Within SevenNet-0 (machine-learned potential), the (110) surface of MnAu4 (space group I4/m) (9.1 Å film) is found to have a surface energy per unit area of 0.79 J m-2.